{"formula": "amorphous indium gallium zinc oxide with an atomic ratio of In:Ga:Zn = 2:1:3", "case": "O atom (bonded to 1 In and 3 Zn; 2.16 Å from the defect) at an O vacancy (charge +2; the missing O was bonded to 3 In and 1 Zn; nearest metals In at 2.2 Å, Zn at 2.4 Å, In at 2.4 Å, In at 2.5 Å and Zn at 2.8 Å)", "xc": "LAK on r2SCAN geometries", "remark": "such values missed their lab check; a learned potential made the glass", "¹⁷O quadrupole coupling constant (C_Q) [MHz]": 1.97}
{"formula": "amorphous In-Ga-Zn oxide (In:Ga:Zn = 3:2:1)", "case": "O atom (bonded to 3 In and 1 Ga at 2.09 to 2.24 Å), defect-free, quenched sample 4", "xc": "DFT-r2SCAN", "remark": "such values missed their lab check; a learned potential made the glass", "¹⁷O quadrupole coupling constant (C_Q) [MHz]": 2.62, "electric field gradient asymmetry parameter": 0.42}
{"formula": "non-crystalline Ga-Zn oxide of metal composition Ga:Zn = 1:5", "case": "O atom (bonded to 4 Zn; 2.83 Å from the defect) at an O vacancy (charge +2; the missing O was bonded to 4 Zn; nearest metals Zn at 2.3 Å, Zn at 2.4 Å, Zn at 2.6 Å, Zn at 3.3 Å and Zn at 3.4 Å)", "xc": "DFT-r2SCAN", "remark": "such values missed their lab check; a learned potential made the glass; the sign means little, as η is near 1", "¹⁷O quadrupole coupling constant (C_Q) [MHz]": 2.28, "electric field gradient asymmetry parameter": 0.95}
{"formula": "non-crystalline In-Ga oxide of metal composition In:Ga = 1:2", "case": "O atom (bonded to 1 In and 2 Ga; 3.45 Å from the defect) at interstitial H (charge -1; as a hydroxyl; nearest metals Ga at 2.4 Å, Ga at 2.5 Å, Ga at 2.6 Å, Ga at 2.6 Å and In at 2.8 Å)", "xc": "HSE06 on r2SCAN geometries", "remark": "such values missed their lab check; a learned potential made the glass; metals trap two of the electrons, and in HSE06 such forms are almost never as stable as charge +1; includes a lasting rearrangement of the glass", "¹⁷O quadrupole coupling constant (C_Q) [MHz]": 4.80}
{"formula": "amorphous In-Zn oxide (In:Zn = 2:1)", "case": "O atom (neighbours Zn at 1.92 Å (which has 4 O), In at 2.04 Å (5 O), In at 2.13 Å (6 O); 3.05 Å from the defect) at an O vacancy holding one H (charge -1; as H on metal; the missing O was bonded to 3 In and 1 Zn; nearest metals In at 1.8 Å, In at 2.3 Å, Zn at 2.7 Å, In at 3.7 Å and In at 3.8 Å)", "xc": "DFT-r2SCAN", "remark": "such values missed their lab check; a learned potential made the glass; it may ionize in a larger cell; metals trap two of the electrons, and in HSE06 such forms are almost never as stable as charge +1", "¹⁷O quadrupole coupling constant (C_Q) [MHz]": 3.53, "electric field gradient asymmetry parameter": 0.61}
{"formula": "amorphous Ga-Zn oxide (Ga:Zn = 1:1)", "case": "O atom (bonded to 2 Ga and 1 Zn; 3.39 Å from the defect) at interstitial H (charge +1; as a hydroxyl; nearest metals Ga at 2.4 Å, Zn at 2.4 Å, Ga at 3.0 Å, Zn at 3.1 Å and Zn at 3.5 Å)", "xc": "DFT-r2SCAN", "remark": "such values missed their lab check; a learned potential made the glass", "¹⁷O quadrupole coupling constant (C_Q) [MHz]": -4.28, "electric field gradient asymmetry parameter": 0.83}
{"formula": "amorphous In-Ga-Zn oxide (In:Ga:Zn = 2:3:1)", "case": "O atom (bonded to 1 In, 2 Ga and 1 Zn at 1.85 to 2.22 Å), defect-free, quenched sample 7", "xc": "HSE06 on r2SCAN geometries", "remark": "such values missed their lab check; a learned potential made the glass", "¹⁷O quadrupole coupling constant (C_Q) [MHz]": 2.52}
{"formula": "non-crystalline Ga-Zn oxide of metal composition Ga:Zn = 1:2", "case": "O atom (bonded to 2 Ga and 1 Zn; 3.77 Å from the defect) at an O vacancy (charge +2; the missing O was bonded to 1 Ga and 3 Zn; nearest metals Zn at 2.3 Å, Zn at 2.4 Å, Zn at 2.7 Å, Ga at 3.0 Å and Ga at 3.5 Å)", "xc": "LAK on r2SCAN geometries", "remark": "such values missed their lab check; a learned potential made the glass", "¹⁷O quadrupole coupling constant (C_Q) [MHz]": 4.87}
{"formula": "non-crystalline In-Ga oxide of metal composition In:Ga = 1:5", "case": "O atom (bonded to 1 In and 2 Ga; to 1 In and 3 Ga without the defect; 2.70 Å from the defect) at an O vacancy holding two H (charge 0; as two H on metals; the missing O was bonded to 3 Ga; nearest metals Ga at 2.0 Å, Ga at 2.1 Å, Ga at 2.5 Å, Ga at 3.4 Å and In at 3.5 Å)", "xc": "HSE06 on r2SCAN geometries", "remark": "such values missed their lab check; a learned potential made the glass", "¹⁷O quadrupole coupling constant (C_Q) [MHz]": 6.25}
{"formula": "non-crystalline In-Zn oxide of metal composition In:Zn = 1:5", "case": "O atom (bonded to 4 Zn; 3.27 Å from the defect) at an O vacancy with one H 2.7 Å away (charge -1; as H on metal; the missing O was bonded to 4 Zn; the metals nearest to the vacant site are Zn at 1.6 Å, Zn at 1.7 Å, Zn at 1.7 Å, Zn at 2.8 Å and Zn at 3.1 Å)", "xc": "HSE06 on r2SCAN geometries", "remark": "such values missed their lab check; a learned potential made the glass; metals trap two of the electrons, and in HSE06 such forms are almost never as stable as charge +1", "¹⁷O quadrupole coupling constant (C_Q) [MHz]": -2.03}
{"formula": "non-crystalline Ga-Zn oxide of metal composition Ga:Zn = 5:1", "case": "O atom (bonded to 3 Ga; 3.68 Å from the defect) at interstitial H (charge +1; as a hydroxyl; nearest metals Ga at 2.4 Å, Zn at 2.5 Å, Ga at 3.0 Å, Ga at 3.1 Å and Ga at 3.2 Å)", "xc": "DFT-r2SCAN", "remark": "such values missed their lab check; a learned potential made the glass", "¹⁷O quadrupole coupling constant (C_Q) [MHz]": 3.74, "electric field gradient asymmetry parameter": 0.47}
{"formula": "amorphous indium gallium zinc oxide with an atomic ratio of In:Ga:Zn = 5:1:6", "case": "O atom (bonded to 1 In and 2 Zn; to 2 In and 2 Zn without the defect; 3.64 Å from the defect) at an O vacancy holding two H (charge +2; as one H on metal and a hydroxyl; the missing O was bonded to 1 In and 2 Zn; nearest metals Zn at 1.9 Å, Zn at 2.0 Å, In at 2.2 Å, Zn at 2.7 Å and Zn at 3.1 Å)", "xc": "HSE06 on r2SCAN geometries", "remark": "such values missed their lab check; a learned potential made the glass", "¹⁷O quadrupole coupling constant (C_Q) [MHz]": 6.24}
{"formula": "non-crystalline In-Ga oxide of metal composition In:Ga = 2:1", "case": "O atom (bonded to 2 In and 1 Ga; 3.97 Å from the defect) at an O vacancy (charge +2; the missing O was bonded to 4 In; nearest metals In at 2.2 Å, In at 2.3 Å, In at 2.3 Å, In at 2.5 Å and In at 3.6 Å)", "xc": "HSE06 on r2SCAN geometries", "remark": "such values missed their lab check; a learned potential made the glass", "¹⁷O quadrupole coupling constant (C_Q) [MHz]": 4.87}
{"formula": "amorphous Ga-Zn oxide (Ga:Zn = 2:1)", "case": "O atom (bonded to 2 Ga and 1 Zn; 2.12 Å from the defect) at interstitial H (charge +1; as a hydroxyl; nearest metals Zn at 2.4 Å, Ga at 2.4 Å, Ga at 2.5 Å, Zn at 2.6 Å and Ga at 2.7 Å)", "xc": "DFT-r2SCAN", "remark": "such values missed their lab check; a learned potential made the glass", "¹⁷O quadrupole coupling constant (C_Q) [MHz]": 4.69, "electric field gradient asymmetry parameter": 0.57}